1. gas-phase reaction In(mmp) → In + mmp, mmp: 1-methoxy-2-methyl-2-propoxo: a collision-limit estimate on ωB97M-V//PBE0-D3(BJ) (remark: not checked against measurements; spin-orbit coupling is treated only roughly) log10(k∞,max/s⁻¹) at 200 °C -23.6, log10(k∞,max/s⁻¹) at 300 °C -16.5, log10(k∞,max/s⁻¹) at 400 °C -11.6
2. clean (110) facet of Mo, reaction MoO2Br2 → MoO2Br* + Br* at a full inhibitor layer of acetic acid (bound by AcOH → C2H3O* + O* + ½ H2; 3.9 per nm²), supercell area of 1.54 nm²: r2SCAN+rVV10 (remark: not checked against measurements; an unconfirmed saddle) apparent activation energy relative to the separated reactants -2.08 eV, activation energy from the adsorbed state 0.08 eV
3. gas-phase reaction SnMe3(hmds) → SnMe3 + hmds, hmds: bis(trimethylsilyl)amido: ωB97M-V//PBE0-D3(BJ) (remark: not checked against measurements) bond-breaking enthalpy at 298 K 351.1 kJ/mol, ΔG_rxn at 298 K and 1 bar 285 kJ/mol, ΔG_rxn at 500 K and 1 bar 241 kJ/mol, ΔG_rxn at 700 K and 1 bar 197 kJ/mol
4. N vacancy near the Si3N4/GaN interface, polar faces of GaN, 1.4 Å into the GaN from interface 1, the Ga face, (0001), of GaN against Si3N4, total charge +1, reaction: the N vacancy + H2 → 2 H on its cations: HSE06 (remark: one path at one site in one model; the start is hardly a minimum; not checked against measurements) forward activation energy 0.03 eV, reaction energy, ΔE -1.93 eV
5. aqueous ligand substitution [Zr(OH)4(H2O)2] + H⁺ + Cl⁻ → [ZrCl(OH)3(H2O)2] + H2O: ωB97M-V/SMD//B3LYP-D4 with no outer waters and a literature proton hydration energy (remark: not checked against measurements, and ωB97M-V/SMD's mean absolute error on binding constants is 8.1 log units) base-10 logarithm of the equilibrium constant at 25 °C 9.5, standard Gibbs energy of reaction (ΔrG°) at 25 °C -54.4 kJ/mol
6. gaseous FeCl2(CO)2⁻, quartet, anion of: dicarbonyldichloroiron: B2GP-PLYP-D3(BJ)//ωB97X-D3(BJ) (remark: spin-contaminated) Eel(doublet) − Eel(quartet) 0.69 eV
7. surface reaction SiCl3CH2CHCH2* → SiCl2CH2CHCH2* + Cl* on the Ni-terminated δ-Ni2Si(100) surface (axes b < a < c): optB88-vdW//rev-vdW-DF2 (remark: not checked against measurements) reaction energy for separately adsorbed reactants and products -1.11 eV
8. the aqueous conversion of [HfF(H2O)7]³⁺ (dodecahedral, singlet) to [HfF(H2O)6]³⁺ (pentagonal bipyramidal, singlet), balanced by liquid water: r2SCAN-D4/SMD//B3LYP-D4 with no outer waters (remark: not checked against measurements) standard Gibbs energy change (ΔG°, 25 °C) 16.5 kJ/mol
9. a-InGaZnO (In:Ga:Zn = 5:1:6), O atom (bonded to 2 In and 2 Zn; 2.68 Å from the defect) at interstitial H (charge -1; as H on metal; nearest metals In at 2.1 Å, In at 2.2 Å, In at 2.2 Å, In at 2.9 Å and Zn at 2.9 Å): HSE06 on r2SCAN geometries (remark: such values missed their lab check; a learned potential made the glass; usually not the lowest form at this charge) ¹⁷O NMR quadrupolar coupling parameter C_Q 3.16 MHz
10. CaCu2Si2 [I4/mmm], (110) top surface, current along [1-11], single crystal with fully diffuse surfaces: r2SCAN + a Boltzmann size-effect model (remark: not checked against measurements; its bulk resistivity comes from a calculation that missed its lab check) electrical resistivity as a 5 nm thin film at 295 K 16.8 μΩ cm, electrical resistivity as a 10 nm thin film at 295 K 12.4 μΩ cm, electrical resistivity as a 20 nm thin film at 295 K 9.92 μΩ cm
11. gaseous GeF2(OH)2, name: difluorodihydroxygermane: r2SCAN-D4//ωB97X-D3(BJ) (remark: not checked against measurements) vertical IP 12.25 eV, adiabatic ionization energy (AIE) 11.71 eV, electron affinity (adiabatic) 0.87 eV, first VDE of the corresponding monoanion 2.99 eV
12. amorphous HfO2 film surface with an areal OH density of 6.7/nm², bis(ethylcyclopentadienyl)ruthenium adsorbed on a full inhibitor layer of acetylacetone (enol) (bound by Hacac + OH* → C5H7O2* + H2O; 3.3 per nm²), supercell area of 1.19 nm²: r2SCAN+rVV10 (remark: crowded by its periodic images; one patch of a glass that a learned potential made) closest-contact distance r_min from adsorbate H to inhibitor H 2.25 Å, Ru height of the precursor above the pristine layer's top heavy atom 2.2 Å, Bader net charge of the adsorbate 0.00 e
13. gaseous Mo(PMe3)⁻, sextet, anion of: (trimethylphosphine)molybdenum: ωB97X-D3(BJ) internuclear separation R(Mo–P) 2.543 Å
14. Ti(0001) at a terrace loading of 0.8 F/nm², etch step *TiF + *F → TiF2(g) (the Ti is an adatom, and takes F from the terrace), cell area 1.19 nm²: RPBE//r2SCAN+rVV10 (remark: not checked against measurements; its electronic state is in doubt; r2SCAN+rVV10's magnetism here may be an artefact) energy change of the surface reaction up to the adsorbed products, without desorption 0.53 eV, ΔEr to the lowest-energy adsorbed product found 0.01 eV
15. the reaction AlHF* → AlF* + H* on Al-terminated Al3Ta(110): RPBE//rev-vdW-DF2 (remark: this method puts whole depositions too far uphill) reaction energy for separately adsorbed reactants and products 0.51 eV
16. β-Si3N4(0001) surface with 6.0 F atoms and 6.0 NH groups per nm², etch step (*N)2(*NH)SiF + HF(g) + NH3(g) → (*N)2SiF2···*NH2 + NH3(g) (HF adding across the Si-N back bond (to *NH), with NH3 as the proton's relay), in-plane cell area of 1.50 nm²: HSE06-D3(BJ)//r2SCAN+rVV10 with a ωB97M-V cluster correction (remark: not checked against measurements) co-adsorption energy of the two reactant molecules (negative if bound) -1.07 eV, energy of reaction for infinitely separated reactants and products 0.28 eV, reaction energy from separated reactants to adsorbed products -0.19 eV, desorption energy of the gas-phase product 0.47 eV